According to r2SCAN+rVV10, the reaction Ru(dmbd)(CO)3 → C9H9O3Ru* + H* (by C-H scission, on the surface's metal atoms; Ru(dmbd)(CO)3 = tricarbonyl(2,3-dimethylbutadiene)ruthenium) on bare cubic TaN(100), distorted (1.54 nm² periodic slab model) (remark: this method missed its lab check on barriers; a structure isn't fully relaxed; includes a rearrangement of the surface; its electronic state is in doubt; other bonds change too; the adsorbed molecule has a nearly broken bond; the ideal slab's distortion is peculiar to this cell) has an activation barrier (from the adsorbed state) of 1.33 eV.